DFT results

| Crystal | Space group | System | Method | Remark | Result |
|---|---|---|---|---|---|
| YSc4GaN6 | P3m1 | - | r2SCAN0 | - | theoretical bandgap 2.19 eV |
| Ta5W2VC8 | Cm | neutral Vac_W (site 1 of 2), 48-atom cell, from the pure elements | rMS-RPBEl | doubtful: it includes the strain energy of another functional's geometry | defect formation energy 1.83 eV |
| Na4La2TcReN8 | C2 | - | PBEsol | doubtful | orientationally averaged effective hole mass (harmonic average) 2.176 m_e |
| Ge11Si | C2 | Ga_Ge (site 1 of 6), 1 in 44 | r2SCAN | - | theoretical max. energy gap near EF 0.367 eV; theoretical energy gap between occupied and unoccupied states 0.000 eV |
| HfSn3S4Se4 | P3m1 | neutral V_Se (site 1 of 4), 36-atom cell, from the pure elements | rev-vdW-DF2 | - | defect formation energy 1.13 eV |
| Ca4GeTeSe4 | I4/m | - | HSE06 | - | volume 26.7 Å³ per atom |
| SnCl2 | C2/m | 2D sheet, 2 layers | r2SCAN+rVV10 | - | conduction band minimum below the vacuum level 3.68 eV |
| FeCu2Al4 | I4/mmm | (101) surface, 11.5 Å film | r2SCAN+rVV10 | - | mean density of states in a window of roughly ±0.2 eV centred on EF 0.431 states/eV per atom |